Calculated properties

DFT (PBEsol) predicts that ZnMg3SeTeS2 (Pmm2) has a shear modulus (VRH average) of 17.64 GPa, an E_VRH of 47.54 GPa, a frequency of the highest optical mode at Γ in the computed cell of 326.8 cm⁻¹, a mixing enthalpy with respect to Pmm2 ZnMg3SeTe3 and Pmm2 ZnMg3SeS3 of 35.23 meV/atom, a ν (Hill average) of 0.347 and a longitudinal wave velocity of the polycrystalline aggregate of 4.694 km/s.
SevenNet-0 (machine-learned potential) gives Ge3Se5O (P1) a shear modulus (VRH average) of 11.77 GPa, an E_VRH of 30.54 GPa, a frequency of the highest optical mode at Γ in the computed cell of 673.2 cm⁻¹, a mixing enthalpy with respect to P3121 GeO2 and P3121 GeSe2 of 53.79 meV/atom, a ν (Hill average) of 0.298 and a longitudinal wave velocity of the polycrystalline aggregate of 3.069 km/s.
DFT (PBEsol) gives BaMgAg (P4/nmm) a shear modulus (VRH average) of 6.77 GPa, an E_VRH of 18.61 GPa, a second-order elastic constant C11 of 34.02 GPa, a second-order elastic constant C12 of 23.00 GPa, a second-order elastic constant C13 of 22.64 GPa and a second-order elastic constant C33 of 24.77 GPa.
DFT (PBEsol) predicts that RbMgCuSe2 (Cmme) has a shear modulus (VRH average) of 9.90 GPa, an E_VRH of 25.88 GPa, a ν (Hill average) of 0.307, a longitudinal wave velocity of the polycrystalline aggregate of 2.912 km/s and a transverse acoustic velocity vT in polycrystalline form of 1.536 km/s.
PET-OMat-S+D3(BJ) (machine-learned potential) gives Zn6Te5S (Cm) a shear modulus (VRH average) of 15.73 GPa, an E_VRH of 39.37 GPa, a frequency of the highest optical mode at Γ in the computed cell of 271.2 cm⁻¹, a mixing enthalpy with respect to R-3m ZnTe and R-3m ZnS of 12.37 meV/atom and a ν (Hill average) of 0.252.
PET-OMAD-S (machine-learned potential) gives NaAg3ZrSe4 (P-43m) a shear modulus (VRH average) of 8.36 GPa, an E_VRH of 23.19 GPa, a second-order elastic constant C11 of 55.24 GPa, a second-order elastic constant C12 of 23.40 GPa, a second-order elastic constant C44 of 5.27 GPa and a ν (Hill average) of 0.386.
DFT (PBEsol) gives MgZn2In2Se6 (P1) a shear modulus (VRH average) of 18.26 GPa, an E_VRH of 47.20 GPa, a frequency of the highest optical mode at Γ in the computed cell of 311.3 cm⁻¹, a mixing enthalpy with respect to R3 Zn3In2Se6 and R3 Mg3In2Se6 of 1.085 meV/atom, a ν (Hill average) of 0.292 and a longitudinal wave velocity of the polycrystalline aggregate of 3.517 km/s.
DFT (PBEsol) predicts that KGaGeSe4 (I-4) has a shear modulus (VRH average) of 10.10 GPa, an E_VRH of 25.58 GPa, a second-order elastic constant C11 of 38.18 GPa, a second-order elastic constant C12 of 9.51 GPa, a second-order elastic constant C13 of 12.01 GPa and a second-order elastic constant C33 of 23.52 GPa.
DFT (PBEsol) gives CuAlI4 (I-4) a shear modulus (VRH average) of 7.19 GPa, an E_VRH of 17.10 GPa, a second-order elastic constant C11 of 14.99 GPa, a second-order elastic constant C12 of 1.46 GPa and a second-order elastic constant C13 of 9.19 GPa.
GFN1-xTB (tight binding) predicts that ordered AlP0.25As0.75 (P3m1) has a shear modulus (VRH average) of 30.10 GPa, an E_VRH of 78.67 GPa, a second-order elastic constant C11 of 111.6 GPa, a second-order elastic constant C12 of 52.82 GPa, a second-order elastic constant C13 of 36.37 GPa and a second-order elastic constant C33 of 136.3 GPa.
MACE-MPA-0 (machine-learned potential) gives KNaCu2Te2 (P-3m1) a shear modulus (VRH average) of 15.79 GPa, an E_VRH of 40.04 GPa, a second-order elastic constant C11 of 86.41 GPa, a second-order elastic constant C12 of 35.74 GPa, a second-order elastic constant C13 of 9.88 GPa and a second-order elastic constant C33 of 27.55 GPa.
MACE-MPA-0 (machine-learned potential) gives Pt5SiAs (P4/mmm) (remark: doubtful: the cell is unstable against strain in DFT) a shear modulus (VRH average) of 29.39 GPa, an E_VRH of 84.39 GPa, a second-order elastic constant C11 of 236.0 GPa, a second-order elastic constant C12 of 230.5 GPa, a second-order elastic constant C13 of 186.8 GPa and a second-order elastic constant C33 of 290.1 GPa.